InSbCl6 (C2/m); r²SCAN+D3(BJ); calculated smallest direct gap 2.288 eV
C10H7Br2NO3S (P-1); HSE06+D3; calculated band gap 3.7 eV
Pb5SnS5Se (P3m1); MACE-MPA-0 (machine-learned potential); bulk modulus 47 GPa
Gd2Pd6In (P-3m1); hybrid DFT (HSE06); volume 19 Å³ per atom